Q: What does PBEsol give for tetragonal BaTiO$_{3}$ (space group P4mm) (remark: doubtful)?
A: The hole effective mass m$_{h}$* harmonically averaged over directions is 1.153 m_0.

Task: estimate the PBEsol result for a 2D slab of H$_{4}$MgCdO$_{4}$ (remark: doubtful).
Answer: hole effective mass m$_{h}$* harmonically averaged over directions 1.159 m_0

Q: What does PBE give for trigonal Al$_{3}$SbAs$_{2}$ (space group P3m1)?
A: The hole effective mass m$_{h}$* harmonically averaged over directions is 0.231 m_0, the VRH shear modulus G is 35.09 GPa, the E$_{Hill}$ is 87.98 GPa, the single-crystal elastic constant C11 is 111.5 GPa and the single-crystal elastic constant C12 is 35.48 GPa.

Q: What does r2SCAN give for CsRbPtCl6 (space group F-43m)?
A: The hole effective mass m$_{h}$* harmonically averaged over directions is 3.141 m_0.

Task: estimate the PBE result for orthorhombic CaH$_{2}$ (biaxial ε$_{∥}$ = -0.8%, (010) plane) (remark: doubtful).
Answer: hole effective mass m$_{h}$* harmonically averaged over directions 1.893 m_0

Q: What does PBE+D3(BJ) give for a 2D slab of Bi$_{2}$Te$_{2}$Se (+3% in-plane biaxial strain)?
A: The hole effective mass m$_{h}$* harmonically averaged over directions is 0.606 m_0.

Q: What does PBE give for β-Ge3N4 (space group P63/m) (+2.25% uniaxial strain along [1-100], other dimensions held) (remark: doubtful)?
A: The hole effective mass m$_{h}$* harmonically averaged over directions is 4.787 m_0.

Task: estimate the r2SCAN result for trigonal LaScAl$_{2}$O$_{6}$ (space group P-3m1) (biaxially strained by +1% in the (10-10) plane, cell otherwise fixed).
Answer: hole effective mass m$_{h}$* harmonically averaged over directions 1.743 m_0, strain energy 3.052 meV atom⁻¹ and mean in-plane stress σ$_{∥}$ (positive = tensile) 4.040 GPa